First-principles data

Compound	Case	Method	Remark	Result
elementary step CH₂OH* → CH₂* + OH* over Al/Cu-terminated η2-CuAl(001) with lattice axes ordered b < c < a	-	r2SCAN+rVV10//rev-vdW-DF2	the same calculation in rev-vdW-DF2 missed its lab check	activation barrier from the adsorbed reactant 0.71 eV
hydroxylated monoclinic HfO2(001), with 7.6 bridging OH per nm²	reaction O-AlMe2* + H2O → O-AlMe(OH)* + CH4 (co-reactant's ligand exchange; following O-H* + AlMe3 → O-AlMe2* + CH4; the grafted Al is bonded to two O and one OH of the surface), 1.06 nm² cell	transition-state theory on rev-vdW-DF2//r2SCAN+rVV10	r2SCAN+rVV10 missed its lab check on barriers; the barrier may be largely the molecule's release from another site	log10 of the rate of crossing the barrier in s⁻¹ (from the gas at 1 Torr, per free site, 200 °C) 0.8; log10 of the rate of crossing the barrier in s⁻¹ (from the gas at 1 Torr, per free site, 300 °C) 0.9; log10 of the rate of crossing the barrier in s⁻¹ (from the gas at 1 Torr, per free site, 400 °C) 1.0; log10 of the rate constant of crossing the barrier in s⁻¹ (from the adsorbed state, 100 °C) 0.1; log10 of the rate constant of crossing the barrier in s⁻¹ (from the adsorbed state, 200 °C) 2.8; log10 of the rate constant of crossing the barrier in s⁻¹ (from the adsorbed state, 300 °C) 4.6
Ge(110) surface with each topmost Ge atom bonded to one H atom	etch step (*Ge)(*GeH)2Ge• + CH2F2(g) → (*Ge)(*GeH)2GeF + CH2F(g) (the dangling bond taking F from CH2F2), 1.36 nm² cell	RPBE//r2SCAN+rVV10	r2SCAN+rVV10 missed its lab check on barriers; semilocal DFT tends to lower or remove radicals' barriers	activation barrier (from the adsorbed state) 1.17 eV; transition-state energy (relative to the separated reactants) 1.24 eV; reverse barrier (from the adsorbed products) 0.71 eV; overall barrier (largest rise from any state to a later one, desorption included) 1.24 eV
amorphous indium zinc oxide with an atomic In:Zn ratio of 2:1	Zn atom (bonded to 4 O; to 5 O without the defect; 2.41 Å from the defect) at an O vacancy holding two H (charge +2; as one H on metal and a hydroxyl; the missing O was bonded to 3 In and 1 Zn; nearest metals In at 2.1 Å, In at 2.1 Å, In at 2.6 Å, Zn at 2.9 Å and In at 3.2 Å)	r2SCAN	such values missed their lab check; a learned potential made the glass	quadrupole coupling C_Q of ⁶⁷Zn 30.6 MHz; field-gradient asymmetry η 0.55